Simulation summary

SiO2 on polar 4H-SiC surfaces, Si atom (bonded to 4 O at 1.56 to 1.81 Å; 3.0 Å from the defect's centre; 4.8 Å into the amorphous SiO2 from the interface at the C face (000-1) of 4H-SiC) at an O vacancy (charge +2; 2.5 Å into the amorphous SiO2 from the interface at the C face (000-1) of 4H-SiC) in a stack by HSE06 ΔSCF (remark: atoms' shifts narrowly missed their lab check; one small model of the interface; atoms move off their sites; the frozen core made Si's shifts 12% too large in test molecules; includes this model's interface dipole; not converged with the cell's size) -> Si 2p core-level shift relative to the mean binding energy inside defect-free 4H-SiC 4.67 eV